When CoZnO2 (P3m1) (P3m1 order with 50% unlike pairs) is calculated with PBE+U, the largest local spin magnetic moment μ_spin is 2.758 Bohr magnetons.

When Ga2InN6Sc3 (C2/c) is calculated with WC (remark: doubtful: it includes the strain energy of another functional's geometry), the heat of formation is -1.22 eV/atom.

When ideal beta-cristobalite GeO2 (Fd-3m) is calculated with HSE, the calculated band gap is 5.18 eV. Experiment gives GeO2 (rutile, P42/mnm) an optical gap of 5.35 eV (direct-allowed transition).

When AlAuCl4 (C2/m) is calculated with PET-OMAD-S+D3(BJ) (machine-learned potential) (remark: without LO-TO splitting), the highest optical phonon frequency at Γ is 399 1/cm.

We ran optB88-vdW on graphite (C) (P63/mmc) (+0.5% biaxial strain in the (0001) plane) and found that its strain energy is 1.609 meV/atom and its direction-averaged in-plane stress σ_ip (positive for tension) is 5.827 GPa.

When AuAgSn2In2 (P-6m2) is calculated with PET-OMat-S (machine-learned potential) (remark: without LO-TO splitting), the highest optical phonon frequency at Γ is 123 1/cm.

When CsCl-type MgY (started as Pmma) is calculated with MEAM (force field), the bulk modulus is 45 GPa. In experiments on it, the bulk modulus is 42 GPa (Voigt average from measured stiffnesses).

When AlW (P-6m2) is calculated with GGA-PBE, the D(E) averaged from about 0.2 eV below to about 0.2 eV above E_F is 0.620 states/eV per atom and the mean magnitude of the group velocity on the Fermi surface is 6.201 10⁵ m/s.

When Mo2SSe2Te (P3m1) is calculated with r²SCAN (remark: doubtful: it includes the strain energy of another functional's geometry), the heat of formation is -0.65 eV/atom.

We ran r²SCAN on InAl5N5Sb (P3m1) and found that its atomic volume is 13.9 Å^3/atom.

When InBSb2 (P3m1) (+1.6% biaxial strain in the (11-20) plane, other dimensions held) is calculated with GGA-PBEsol, the calculated band gap is 0.00 eV.

We ran r²SCAN on AlBi2FeO6 (P4/mmm) and found that its D(E) averaged from about 0.2 eV below to about 0.2 eV above E_F is 0.121 states/eV per atom and its electron spin polarization in an energy window around E_F is -34.65 %.

When MAX-phase CGaMo2 is calculated with r²SCAN, the atomic volume is 13.3 Å^3/atom.

When GaN2Sc (R-3m) (+0.5% biaxial strain in the (10-10) plane) is calculated with GGA-PBE, the calculated band gap is 1.45 eV.

We ran HSE06@PBE on a sheet of Mg2H2O3 and found that its IP is 5.11 eV.

We ran PBE+U on NaO6V2Y (Pmn2_1) and found that its magnetic moment per atom is 0.00 μB per atom.